1. Si(110), with one H on each top Si atom, etch step (*Si)SiF3 + HF(g) → *SiH + SiF4(g) (HF breaking the last Si-Si back bond; once the site has reacted with 2 HF), 1.25 nm² cell: transition-state theory on r2SCAN+rVV10 (remark: this method missed its lab check on barriers) base-10 logarithm of the reaction rate in s⁻¹ per unoccupied site, starting from the gaseous reactant at 1 Torr and 25 °C -18.5, base-10 logarithm of the reaction rate in s⁻¹ per unoccupied site, starting from the gaseous reactant at 1 Torr and 250 °C -9.5, base-10 logarithm of the reaction rate in s⁻¹ per unoccupied site, starting from the gaseous reactant at 1 Torr and 600 °C -4.6, log10 of the rate constant in s⁻¹ for passage from the adsorbed state through the TS at 25 °C -12.8, log10 of the rate constant in s⁻¹ for passage from the adsorbed state through the TS at 250 °C -2.5
2. SiO₂ (amorphous, F coverage 4.1 nm⁻²), etch step (*O)SiF3 + H2O(g) → *OH + SiF3(OH)(g) (H2O breaking the last Si-O back bond; once the site has reacted with 1 HF), initial d(Si-F) = 1.56, 1.57, 1.57 Å and d(Si-O) = 1.61 Å at the reacting Si, 1.61 Å bond broken, cell area 1.45 nm²: transition-state theory on RPBE//r2SCAN+rVV10 (remark: r2SCAN+rVV10 missed its lab check on barriers; one patch of a glass that a learned potential made; one site of one small amorphous model; the surface is metastable, as it has a lower form) base-10 logarithm of the reaction rate in s⁻¹ per unoccupied site, starting from the gaseous reactant at 1 Torr and 25 °C -15.6, base-10 logarithm of the reaction rate in s⁻¹ per unoccupied site, starting from the gaseous reactant at 1 Torr and 250 °C -8.1, base-10 logarithm of the reaction rate in s⁻¹ per unoccupied site, starting from the gaseous reactant at 1 Torr and 600 °C -3.9
3. (2×1) phase of Cl-covered Si(001), reaction AsH3(g) + Cl* → AsH2* + HCl(g) (exchange with a surface group; the two bonds swap partners) at a surface Ge atom next to Ge, in-plane supercell area 2.36 nm²: transition-state theory on ωB97M-V//r2SCAN+rVV10 with a CCSD(T) cluster correction (remark: not checked against measurements) log₁₀ of the rate of crossing the barrier from the gas, per free site, in s⁻¹, at p = 1 Torr and T = 400 °C -3.4, log₁₀ of the rate of crossing the barrier from the gas, per free site, in s⁻¹, at p = 1 Torr and T = 600 °C -2.1, log₁₀ of the rate of crossing the barrier from the gas, per free site, in s⁻¹, at p = 1 Torr and T = 800 °C -1.2, log₁₀ of the rate of crossing the barrier from the gas, per free site, in s⁻¹, at p = 1 Torr and T = 1000 °C -0.5
4. H-terminated Ge(100)-(2×1) (one H per dimer atom), etch step (*Ge)2GeF2 + HCl(g) → (*Ge)GeClF2 + *GeH (HCl breaking the Ge-Ge back bond; once the site has reacted with 1 HF), A_cell = 1.28 nm²: transition-state theory on HSE06-D3(BJ)//r2SCAN+rVV10 with a ωB97M-V cluster correction (remark: r2SCAN+rVV10 missed its lab check on barriers) base-10 logarithm of the reaction rate in s⁻¹ per unoccupied site, starting from the gaseous reactant at 1 Torr and 25 °C -28.4, base-10 logarithm of the reaction rate in s⁻¹ per unoccupied site, starting from the gaseous reactant at 1 Torr and 250 °C -14.9, base-10 logarithm of the reaction rate in s⁻¹ per unoccupied site, starting from the gaseous reactant at 1 Torr and 600 °C -7.5, log10 of the rate constant in s⁻¹ for passage from the adsorbed state through the TS at 25 °C -23.2, log10 of the rate constant in s⁻¹ for passage from the adsorbed state through the TS at 250 °C -8.0, log10 of the rate constant in s⁻¹ for passage from the adsorbed state through the TS at 600 °C 0.1
5. free sheet of graphene, etch step O3(g) → O (on 2 C) + O2 (near the surface, with no covalent bond to it) (O3 breaking its O-O bond), 1.30 nm² slab cell: transition-state theory on RPBE//r2SCAN+rVV10 (remark: not checked against measurements; its electronic state is in doubt) log10 of the rate per vacant site in s⁻¹ for barrier crossing from the gas phase, 1 Torr and 25 °C -15.7, log10 of the rate per vacant site in s⁻¹ for barrier crossing from the gas phase, 1 Torr and 250 °C -8.1, log10 of the rate per vacant site in s⁻¹ for barrier crossing from the gas phase, 1 Torr and 600 °C -3.9
6. β-Si₃N₄(0001) surface with 6.0 NH₂ groups and 6.0 NH groups per nm², etch step (*N)2(*NH)Si(OH) + H2O(g) → (*N)2Si(OH)2···*NH2 (H2O adding across the Si-N back bond (to *NH)), A_cell = 1.50 nm²: transition-state theory on HSE06-D3(BJ)//r2SCAN+rVV10 (remark: r2SCAN+rVV10 missed its lab check on barriers) base-10 logarithm of the reaction rate in s⁻¹ per unoccupied site, starting from the gaseous reactant at 1 Torr and 25 °C -24.9, base-10 logarithm of the reaction rate in s⁻¹ per unoccupied site, starting from the gaseous reactant at 1 Torr and 250 °C -13.4, base-10 logarithm of the reaction rate in s⁻¹ per unoccupied site, starting from the gaseous reactant at 1 Torr and 600 °C -7.2, log10 of the rate constant in s⁻¹ for passage from the adsorbed state through the TS at 25 °C -22.9, log10 of the rate constant in s⁻¹ for passage from the adsorbed state through the TS at 250 °C -8.1, log10 of the rate constant in s⁻¹ for passage from the adsorbed state through the TS at 600 °C -0.2
7. H-covered AlN(0001), reaction GaCl3(g) + H* → GaCl2* + HCl(g) (exchange with a surface group; the molecule's Cl atom bonds to the surface group's H atom, and the rest of the molecule stays on the surface) at a surface Al atom, H on three top atoms in four, 1.00 nm² cell: transition-state theory on HSE06-D3(BJ)//r2SCAN+rVV10 (remark: not checked against measurements) log₁₀ of the rate of crossing the barrier from the gas, per free site, in s⁻¹, at p = 1 Torr and T = 1100 °C 4.2, log₁₀ of the rate of crossing the barrier from the gas, per free site, in s⁻¹, at p = 1 Torr and T = 1350 °C 4.0, log₁₀ of the rate of crossing the barrier from the gas, per free site, in s⁻¹, at p = 1 Torr and T = 1600 °C 3.8, common logarithm of the rate constant in s⁻¹ for the adsorbed reactant to cross the barrier at 1100 °C 7.6, common logarithm of the rate constant in s⁻¹ for the adsorbed reactant to cross the barrier at 1350 °C 8.5, common logarithm of the rate constant in s⁻¹ for the adsorbed reactant to cross the barrier at 1600 °C 9.1
8. H-passivated 4H-SiC(0001), reaction SiHCl(g) + H* → SiH2Cl* (insertion in a surface bond) at a surface Si atom, in-plane supercell area 0.98 nm²: transition-state theory on r2SCAN+rVV10 (remark: not checked against measurements) log₁₀ of the rate of crossing the barrier from the gas, per free site, in s⁻¹, at p = 1 Torr and T = 1100 °C 2.4, log₁₀ of the rate of crossing the barrier from the gas, per free site, in s⁻¹, at p = 1 Torr and T = 1350 °C 2.4, log₁₀ of the rate of crossing the barrier from the gas, per free site, in s⁻¹, at p = 1 Torr and T = 1600 °C 2.4, common logarithm of the rate constant in s⁻¹ for the adsorbed reactant to cross the barrier at 1100 °C 11.2, common logarithm of the rate constant in s⁻¹ for the adsorbed reactant to cross the barrier at 1350 °C 11.3
9. hydroxylated monoclinic HfO₂(-111) with 2.3×10¹⁴ cm⁻² terminal and 2.3×10¹⁴ cm⁻² bridging OH groups, reaction O-MoO2Cl* + H2O → O-MoO2(OH)* + HCl (co-reactant's ligand exchange; following O-H* + MoO2Cl2 → O-MoO2Cl* + HCl; the grafted Mo is bonded to two O of the surface), in-plane supercell area 1.31 nm²: transition-state theory on r2SCAN+rVV10 (remark: this method missed its lab check on barriers; a higher saddle may lie on the way; the barrier may be largely the molecule's release from another site) log₁₀ of the rate of crossing the barrier from the gas, per free site, in s⁻¹, at p = 1 Torr and T = 400 °C 0.1, common logarithm of the rate constant in s⁻¹ for the adsorbed reactant to cross the barrier at 100 °C -9.4, common logarithm of the rate constant in s⁻¹ for the adsorbed reactant to cross the barrier at 200 °C -4.6, common logarithm of the rate constant in s⁻¹ for the adsorbed reactant to cross the barrier at 300 °C -1.5, common logarithm of the rate constant in s⁻¹ for the adsorbed reactant to cross the barrier at 400 °C 0.7
10. clean Si(001)-(2×1) with one subsurface Sn atom just below the reaction site, reaction SiH3CH3(g) → SiH2CH3* + H* (dissociative adsorption) at the two atoms of one dimer (bare Si and bare Si), in-plane supercell area 2.36 nm²: transition-state theory on HSE06-D3(BJ)//r2SCAN+rVV10 (remark: r2SCAN+rVV10 missed its lab check on barriers) log₁₀ of the rate of crossing the barrier from the gas, per free site, in s⁻¹, at p = 1 Torr and T = 400 °C 4.2, log₁₀ of the rate of crossing the barrier from the gas, per free site, in s⁻¹, at p = 1 Torr and T = 600 °C 3.7, log₁₀ of the rate of crossing the barrier from the gas, per free site, in s⁻¹, at p = 1 Torr and T = 800 °C 3.4, log₁₀ of the rate of crossing the barrier from the gas, per free site, in s⁻¹, at p = 1 Torr and T = 1000 °C 3.3, common logarithm of the rate constant in s⁻¹ for the adsorbed reactant to cross the barrier at 400 °C 9.7, common logarithm of the rate constant in s⁻¹ for the adsorbed reactant to cross the barrier at 600 °C 10.3
11. bare (100) surface of MgO, etch step *Mg + *OH + HBr(g) → *Mg-Br + H2O(g) (HBr turning OH into H2O; once the site has reacted with 1 HBr), A_cell = 1.41 nm²: transition-state theory on rev-vdW-DF2//r2SCAN+rVV10 (remark: not checked against measurements; a barrierless path may exist; the products lie above the transition state) base-10 logarithm of the reaction rate in s⁻¹ per unoccupied site, starting from the gaseous reactant at 1 Torr and 250 °C -0.3, base-10 logarithm of the reaction rate in s⁻¹ per unoccupied site, starting from the gaseous reactant at 1 Torr and 600 °C 1.1, log10 of the rate constant in s⁻¹ for passage from the adsorbed state through the TS at 25 °C -3.2, log10 of the rate constant in s⁻¹ for passage from the adsorbed state through the TS at 250 °C 3.8, log10 of the rate constant in s⁻¹ for passage from the adsorbed state through the TS at 600 °C 7.5
12. amorphous Al2O3 with 7.2 F per nm², ligand transfer F* + SiCl3(CH3) → Cl* + SiFCl2(CH3), which hands Cl to a top Al atom (originally bonded to 2 O and 2 F), 1.11 nm² cell: transition-state theory on r2SCAN+rVV10 (remark: this method missed its lab check on barriers; one patch of a glass that a learned potential made; the barrier may be largely the molecule's release from another site; the surface is metastable, as it has a lower form) log10 of the rate per vacant site in s⁻¹ for barrier crossing from the gas phase, 1 Torr and 150 °C -0.5, log10 of the rate per vacant site in s⁻¹ for barrier crossing from the gas phase, 1 Torr and 250 °C -0.3, log10 of the rate per vacant site in s⁻¹ for barrier crossing from the gas phase, 1 Torr and 350 °C -0.2, lg(k/s⁻¹) at 150 °C, reactant already adsorbed 3.6, lg(k/s⁻¹) at 250 °C, reactant already adsorbed 5.1, lg(k/s⁻¹) at 350 °C, reactant already adsorbed 6.2
13. otherwise hydrogen-covered Ge₀.₈₇₅Sn₀.₁₂₅(001)-(2×1) surface, epitaxially strained to the Ge lattice parameter (−1.9%), reaction SiHCl3(g) → SiHCl2* + Cl* (dissociative adsorption) at the two atoms of one dimer (bare Ge and bare Ge), in-plane supercell area 2.56 nm²: transition-state theory on HSE06-D3(BJ)//r2SCAN+rVV10 (remark: r2SCAN+rVV10 missed its lab check on barriers; a barrierless path may exist; one random arrangement of the alloy) log₁₀ of the rate of crossing the barrier from the gas, per free site, in s⁻¹, at p = 1 Torr and T = 300 °C 1.2, log₁₀ of the rate of crossing the barrier from the gas, per free site, in s⁻¹, at p = 1 Torr and T = 400 °C 1.2, log₁₀ of the rate of crossing the barrier from the gas, per free site, in s⁻¹, at p = 1 Torr and T = 500 °C 1.2, common logarithm of the rate constant in s⁻¹ for the adsorbed reactant to cross the barrier at 300 °C 7.9, common logarithm of the rate constant in s⁻¹ for the adsorbed reactant to cross the barrier at 400 °C 8.5, common logarithm of the rate constant in s⁻¹ for the adsorbed reactant to cross the barrier at 500 °C 8.9
14. H-covered InP(001)-2×2, reaction Zn(CH3)2(g) + H* → ZnCH3* + CH4(g) (exchange with a surface group; the molecule's C atom bonds to the surface group's H atom, and the rest of the molecule stays on the surface) at a surface P atom, one H on each dimer, 1.39 nm² cell: transition-state theory on r2SCAN+rVV10 (remark: not checked against measurements) log₁₀ of the rate of crossing the barrier from the gas, per free site, in s⁻¹, at p = 1 Torr and T = 400 °C -1.4, log₁₀ of the rate of crossing the barrier from the gas, per free site, in s⁻¹, at p = 1 Torr and T = 550 °C -0.7, log₁₀ of the rate of crossing the barrier from the gas, per free site, in s⁻¹, at p = 1 Torr and T = 700 °C -0.2, common logarithm of the rate constant in s⁻¹ for the adsorbed reactant to cross the barrier at 400 °C 4.9, common logarithm of the rate constant in s⁻¹ for the adsorbed reactant to cross the barrier at 550 °C 6.3, common logarithm of the rate constant in s⁻¹ for the adsorbed reactant to cross the barrier at 700 °C 7.2
15. clean Si(001)-2×1, with one Sb atom in the nearest like top site that isn't bonded to the site, reaction SiH3CH3(g) → SiH2CH3* + H* (dissociative adsorption) at the two atoms of one dimer (bare Si and bare Si), 2.36 nm² cell: transition-state theory on HSE06-D3(BJ)//r2SCAN+rVV10 (remark: r2SCAN+rVV10 missed its lab check on barriers) log₁₀ of the rate of crossing the barrier from the gas, per free site, in s⁻¹, at p = 1 Torr and T = 400 °C 4.0, log₁₀ of the rate of crossing the barrier from the gas, per free site, in s⁻¹, at p = 1 Torr and T = 600 °C 3.5, log₁₀ of the rate of crossing the barrier from the gas, per free site, in s⁻¹, at p = 1 Torr and T = 800 °C 3.2, log₁₀ of the rate of crossing the barrier from the gas, per free site, in s⁻¹, at p = 1 Torr and T = 1000 °C 3.1, common logarithm of the rate constant in s⁻¹ for the adsorbed reactant to cross the barrier at 400 °C 10.0, common logarithm of the rate constant in s⁻¹ for the adsorbed reactant to cross the barrier at 600 °C 10.4
16. bare rutile TiO2(110), etch step CCl4(g) → CCl2 (on 1 O) + 2 Cl (each on 1 Ti) (CCl4 breaking its C-Cl bond), 1.15 nm² cell: transition-state theory on r2SCAN+rVV10 (remark: not checked against measurements; sensitive to the slab's thickness; the saddle may be that of another motion) log10 of the rate per vacant site in s⁻¹ for barrier crossing from the gas phase, 1 Torr and 250 °C -2.6, log10 of the rate per vacant site in s⁻¹ for barrier crossing from the gas phase, 1 Torr and 600 °C -0.6, lg(k/s⁻¹) at 25 °C, reactant already adsorbed -6.3, lg(k/s⁻¹) at 250 °C, reactant already adsorbed 2.0, lg(k/s⁻¹) at 600 °C, reactant already adsorbed 6.4